O on C's site with added H near the interface of nitrided SiO2 on the polar faces of 4H-SiC (0.9 Å into the 4H-SiC from interface 1, the Si face, (0001), of 4H-SiC against nitrided SiO2) was studied in hybrid DFT (HSE06) (remark: one site in one model), where its net spin polarization N↑ − N↓ in charge state 0 equals 1 Bohr magnetons and its Hirshfeld spin population of the most spin-polarized atom, Si, charge state 0 equals 0.38 Bohr magnetons.

Within hybrid DFT (HSE06), substitutional Cu on an In site near the amorphous HfO2/amorphous In3GaZn2O8 interface (0.6 Å into the amorphous In3GaZn2O8 from interface 2, at a site bonded to 6 O) (remark: one site in one model; a broken-symmetry spin state) is found to have a net spin polarization N↑ − N↓ in charge state +2 of 0.00 Bohr magnetons, a distance from the Cu atom to its nearest bonded neighbor, O, in the +2 charge state of 1.912 Å, a partial charge of the copper atom from intrinsic atomic orbitals, charge state +2 of 1.31 e and a Hirshfeld spin population of the most spin-polarized atom, Cu, charge state +2 of -0.66 Bohr magnetons.

Within hybrid DFT (HSE06), (V_N + F) near the interface of Al0.25Ga0.75N(0001) with overlying Al2O3 (1.5 Å into the Al0.25Ga0.75N from interface 1, the Ga face, (0001), of Al0.25Ga0.75N against Al2O3) (remark: one site in one model) is found to have a net spin polarization N↑ − N↓ in charge state 0 of 0.00 Bohr magnetons, a distance from the F atom to its nearest bonded neighbor, Al, in the 0 charge state of 1.786 Å and a partial charge of the fluorine atom from intrinsic atomic orbitals, charge state 0 of -0.47 e.

interstitial O near the interface of monoclinic HfO2(001) on amorphous SiO2 (5.4 Å into the amorphous SiO2 from interface 2, bonded to 2 Si at charge 0, bonded to 2 Si at charge -2) was studied in hybrid DFT (HSE06) (remark: one site in one model; the defect moves or rebonds away from this site), where its net spin polarization N↑ − N↓ in charge state -2 equals 0.00 Bohr magnetons, its distance from the O atom to its nearest bonded neighbor, Si, in the -2 charge state equals 1.594 Å and its partial charge of the oxygen atom from intrinsic atomic orbitals, charge state -2 equals -0.93 e.